Simulation summary

LaAu2AgAl2 in P-3m1, on the lattice of SrAu2AgAl2 / r²SCAN / DOS within ~0.2 eV of EF: 0.468 states/eV per atom / direction-averaged Drude plasma frequency: 5.079 eV / bare in-plane plasma frequency ωp,ab: 5.812 eV / c-axis unscreened plasma energy: 3.133 eV / orientation-averaged ρλ product: 14.03 10⁻¹⁶ Ω m² / (ρλ)_ab: 11.09 10⁻¹⁶ Ω m²
KMnF2Cl2 in P4/mmm, no. 123 / PBEsol+U / DOS within ~0.2 eV of EF: 0.130 states/eV per atom / DOS spin polarization near EF: 100 % / max. atomic spin moment ms: 4.046 μ_B
LaFeSi3 in I4mm, no. 107 / r²SCAN / DOS within ~0.2 eV of EF: 0.440 states/eV per atom
Ta3RuN4 in P-6m2, no. 187 / rev-vdW-DF2 / DOS within ~0.2 eV of EF: 0.480 states/eV per atom
CsCl-type CoSi in Pm-3m, no. 221, -2.25% biaxial strain in the (001) plane / GW (G0W0@PBE) / DOS within ~0.2 eV of EF: 0.577 states/eV per atom / DOS spin polarization near EF: -31.45 %
Ca4CuZn in P4/mmm, no. 123 / HSEsol / DOS within ~0.2 eV of EF: 0.749 states/eV per atom
ZrFe4Pd in F-43m, no. 216 / HISS / DOS within ~0.2 eV of EF: 0.358 states/eV per atom / DOS spin polarization near EF: -27.46 % / max. atomic spin moment ms: 3.066 μ_B
Ti4ZnC2S in P-6m2, no. 187 / r²SCAN / DOS within ~0.2 eV of EF: 0.459 states/eV per atom
CoPdCu2N in P4/mmm, -4.5% biaxial strain in the (001) plane / r²SCAN+SOC / DOS within ~0.2 eV of EF: 0.700 states/eV per atom / max. atomic spin moment ms: 1.691 μ_B / maximum absolute local orbital moment: 0.110 μ_B
Hf2S2SeTe in P3m1, no. 156 / BEEF-vdW / DOS within ~0.2 eV of EF: 0.245 states/eV per atom
NbMo in Imma, no. 74 / LDA / DOS within ~0.2 eV of EF: 0.576 states/eV per atom / average electron speed at the Fermi level: 6.919 10⁵ m/s / Hill-averaged shear modulus GH: 89.41 GPa / polycrystalline Young's modulus (Hill): 238.7 GPa / energy relative to the CsCl-type phase: 10.38 meV per atom / Hill-averaged Poisson ratio: 0.335
LaPdGa2Si in Imm2, no. 44 / optB86b-vdW / DOS within ~0.2 eV of EF: 0.265 states/eV per atom